First-principles data

tetragonal CeHoZn₂As₂O₂ in P4mm, #99 by r2SCAN → Ce site magnetic moment without the 4f moments on Ho 0.89 μ_B